DFT results

ωB97X-D3(BJ) gives an intermediate in the gas-phase ligand metathesis RhCl3 + Ga(CH3)3 → Rh(CH3)Cl2 + Ga(CH3)2Cl (S = 0, new bonds formed and old bonds not yet broken) a Rh-Ga distance (additional bond between the two reactants) of 2.42 Å, a Rh-Ga Mayer bond order (additional bond between the two reactants) of 0.34, a Rh-C distance (additional bond between the two reactants) of 2.44 Å, a Rh-C Mayer bond order (additional bond between the two reactants) of 0.40 and a total Hirshfeld charge on the first reactant's atoms of -0.20 e.